Q: What does r2SCANh give for tetragonal GaTiTaO6 (gallium titanium tantalum oxide) (P4_2nm)?
A: The calculated electronic band gap is 3.3 eV.

Task: estimate the r²SCAN result for monoclinic ZnIn2GeN4 (Pc).
Answer: calculated electronic band gap 0.5 eV

Task: estimate the r2SCAN+U result for triclinic Fe2AlVO6 (iron aluminum vanadium oxide) (P1).
Answer: calculated electronic band gap 1.1 eV

Task: estimate the HSE result for cubic CsPF6 (F-43m).
Answer: calculated electronic band gap 9.6 eV